1. orthorhombic (Pca2_1) Hf0.5Zr0.5O2(001) ferroelectric capacitor with W(110) electrodes at zero bias, 10 cation planes thick, ordered alloy, bcc W strained to fit the film, abrupt single-domain model, polarization counted from cubic fluorite: LDA on r2SCAN+rVV10 geometries (remark: not checked against measurements) out-of-plane electric field in the film (negative if it opposes the polarization) 1.4 MV/cm